r2SCAN gives the Σ5 (210)[001] symmetric tilt grain boundary in CsCl-type RhAl a minimum Al-Al distance of 2.72 Å, a minimum Al–Rh separation of 2.38 Å and a minimum Rh-Rh distance of 2.64 Å.
binary-encounter-Bethe (BEB) theory on Hartree-Fock orbitals with an ωB97M-V threshold predicts that gaseous nPrOH (name: 1-propanol) (remark: not checked against measurements) has a total ionization cross section at an incident electron energy of 12 eV of 0.135 Å², a total ionization cross section at an incident electron energy of 15 eV of 0.795 Å², a total ionization cross section at an incident electron energy of 20 eV of 2.75 Å², a total ionization cross section at an incident electron energy of 30 eV of 6.00 Å², a total ionization cross section at an incident electron energy of 50 eV of 8.96 Å² and a total ionization cross section at an incident electron energy of 70 eV of 9.76 Å².
rev-vdW-DF2 gives SiBrI2* → SiBrI* + I* on the Si-terminated NbSi2(10-12) surface (remark: this method missed its lab check) an activation energy from the adsorbed reactant of 0.07 eV.
r2SCAN on HSE06 geometries predicts that a vacancy–H defect pair (V_O–H_i) in m-ZrO2 (charge -2, spin 1/2, on the O site with 4 Zr at a mean 2.21 Å, about C1 symmetry, nucleus: O with 4 Zr at 2.10 to 2.31 Å and 1 H at 2.27 Å, 4.05 Å from the atom with the most spin) has a N↑ − N↓ in the atom's Voronoi cell of 0.032 electrons.
PBEsol gives the band of the symmetric N-H stretch of weakly hydrogen-bonded NH2 bonded to Si (one mode per cell) at the reacting site after the step N-H* + SiMe3(NMe2) → N-SiMe3* + HNMe2 on dimerized Si(100)-(2×1) slab with one Si–NH2 and one Si–H bond per dimer (all Si–NH2 on the same side of the row) (1.2 nm² supercell) (remark: not checked against measurements; the product may have lower forms; rough, from few k-points) an IR intensity per cell summed over both in-plane directions of 9.1 km/mol.
HSE06 on r2SCAN geometries predicts that tetragonal SnO2 (P42/mnm) with 2.08% of the O atoms replaced by S (1.1×10²¹ cm⁻³) (periodic array of neutral dopants, at the undoped r2SCAN lattice, site symmetry m, no spin-orbit coupling) (remark: not checked against measurements; another form is close in energy, and other methods may prefer it; other states lie between the host-like edges) has a theoretical gap between occupied and unoccupied bands of the doped supercell at the sampled k-points of 2.343 eV.
PBEsol gives In-substituted wurtzite AlN (33.3% cation-site substitution) ((0001) film, 0% epitaxial strain, one Al32In16N48 SQS supercell, single-domain state) (remark: not checked against measurements) a piezoelectric coefficient e33 of 1.30 C m⁻², a piezoelectric coefficient e31 of -0.60 C m⁻², a piezoelectric coefficient e15 of -0.40 C m⁻² and an effective piezoelectric stress coefficient e31,f of a clamped film of -1.02 C m⁻².
r2SCAN gives an O atom (bonded to 2 Ga and 1 Zn; 3.89 Å from the defect) at an O vacancy (charge 0; the missing O was bonded to 2 Ga and 2 Zn; nearest metals Ga at 1.4 Å, Zn at 1.6 Å, Zn at 2.3 Å, Ga at 2.4 Å and Zn at 3.5 Å) in amorphous InGaZnO4 (remark: not checked against measurements; a learned potential made the glass; with the core hole its sign may differ) an initial-state O 1s core-level binding energy shift relative to the O average in the defect-free film of 0.42 eV and a defect-induced initial-state shift in the O 1s binding energy of the same atom of 0.05 eV.